DFT results

Task: estimate the DFT (PBEsol) result for spinel ZnIn2O4 (space group Fd-3m).
Answer: calculated smallest valence-to-conduction band gap at the same k-point 1.252 eV

Q: What does DFT (PBEsol) give for brunogeierite (GeFe2O4) (+0.75% (111) biaxial strain)?
A: The calculated energy band gap is 0.0 eV.
When unstrained GeFe2O4 (spinel, Fd-3m) is measured, the optical gap is 2.3 eV (single crystal, approximate, optical absorption edge).

Task: estimate the DFT (PBEsol) result for LiNbO3-type TaLiO3 (+0.5% [11-20] uniaxial strain).
Answer: ΔE vs. the undeformed cell 0.098 meV/atom and uniaxial stress (+ tensile, − compressive) 1.014 GPa

Q: What does r2SCAN meta-GGA give for Zn6Se5Te (space group P3m1)?
A: The mean atomic volume is 24 Å3/atom.